Calculated properties

Crystal; Symmetry; System; Theory; Remark; Result; expt.
TaCo₅; No. 65; (100) slab, film thickness 3.6 Å; PBEsol; -; "density of electronic states g(E) within roughly 0.2 eV on either side of the Fermi level 1.469 states/eV per atom; maximum spin magnetic moment on a single atom 1.496 μB"; -
CaZrIr₂; No. 123; (110) slab, film thickness 6.8 Å; PBEsol; -; density of electronic states g(E) within roughly 0.2 eV on either side of the Fermi level 0.672 states/eV per atom; -
FrLiWO4; I-4; neutral Li-on-W antisite, 28-atom cell; r²SCAN; doubtful: the cell's symmetry or starting geometry may have kept it from a lower structure; "mean outward NN displacement Δr around the defect -0.254 Å; largest displacement of a host atom 0.931 Å"; -
silver selenide (Ag₂Se); No. 62; (010) slab, film thickness 9.6 Å; PBEsol; -; valence band maximum below the vacuum level 5.29 eV; -
Fe₂CoPt₂Ni; No. 99; -; PBEsol; -; B0 230 GPa; -
YAlCO; R-3m; -; r²SCAN; -; electron band mass 0.39 m_0; -
In₂GaP₂As; No. 164; -; PBEsol; -; E_f -0.03 eV/atom; -
Pt₄S₆SeTe; No. 156; neutral vacancy on the Pt sublattice (site 2 of 4), supercell of 36 atoms; BEEF-vdW; -; density of electronic states g(E) within roughly 0.4 eV on either side of the Fermi level 0.325 states/eV per atom; -
Ru₂ZnAl₃; No. 123; (101) slab, film thickness 8.7 Å; HISS+SOC; -; work function Φ 3.85 eV; -
Co₄NiAg₃; No. 25; -; PBEsol; -; "density of electronic states g(E) within roughly 0.4 eV on either side of the Fermi level 1.123 states/eV per atom; spin polarisation near the Fermi level -71.57 %; maximum spin magnetic moment on a single atom 1.787 μB"; -
ZrTiAu₆; No. 12; -; PBEsol; -; density of electronic states g(E) within roughly 0.4 eV on either side of the Fermi level 0.611 states/eV per atom; -
YbZnPb; No. 186; (101̄0) slab, film thickness 4.1 Å; r²SCAN; -; γ_surf 0.93 J/m²; -
LuGaO3; R-3c; -; r²SCAN; -; electron band mass 0.40 m_0; -
Ag₄Hg₂Sn₂SeS₇; No. 1; -; SevenNet-0 (machine-learned potential); -; cell volume per atom 26.1 Å^3/atom; -
Ba2H2Br3Cl; Pm; -; r²SCAN; -; "average nearest-neighbor distance for bromine atoms 3.138 Å; average nearest-neighbor distance for chlorine atoms 2.844 Å"; -
Rb₂K₂OBr₂; No. 139; (001) slab, film thickness 8.6 Å; r²SCAN+D4; -; valence band maximum below the vacuum level 2.49 eV; -
MoPd₇; No. 139; (100) slab, film thickness 9.7 Å; r²SCAN+SOC; doubtful: it includes the strain energy of another functional's geometry; γ_surf 1.93 J/m²; -
cubic zirconium vanadate; No. 205; -; DD-r²SCANH; -; "theoretical largest energy gap near the Fermi level 5.176 eV; theoretical electronic gap between occupied and empty levels 5.176 eV"; optical gap 2.05 eV (ceramic, 298 K, UV-vis absorption)
Rb₄BeP₂; -; slab cut parallel to the (112̄0) plane, film thickness ~9 Å, plane indexed on the ordered lattice, Cd replacing the outermost Be atoms; r²SCAN; -; conduction band minimum below the vacuum level 2.06 eV; -
CsRbH₂Br₄; No. 97; -; SCAN+rVV10; -; electron band mass 0.36 m_0; -
HfTaAg; No. 129; -; PBEsol; -; B0 152 GPa; -
roquesite (copper indium sulfide); -; Bi incorporated on the In sublattice, 1 of 8 replaced; LC-ωPBE; -; "theoretical largest energy gap near the Fermi level 5.709 eV; theoretical electronic gap between occupied and empty levels 5.709 eV"; undoped CuInS2 (tetragonal, I-42d): band gap 1.5 eV (direct)
CsAgTeS₃; No. 14; Sb incorporated on the S sublattice (site 3 of 3), 1 of 12 replaced; HSE06; doubtful: a hybrid seldom loses a moment, so this one has probably kept a false state from its start; "theoretical largest energy gap near the Fermi level 1.649 eV; theoretical electronic gap between occupied and empty levels 0.000 eV; total spin magnetic moment of the cell 0.000 μB; maximum spin magnetic moment on a single atom 0.001 μB"; undoped CsAgTeS3 (β-KAgTeS3 type): band gap 2.4 eV
La5Pd5Zn2; C2/m; -; r²SCAN; -; density of electronic states g(E) within roughly 0.4 eV on either side of the Fermi level 0.625 states/eV per atom; -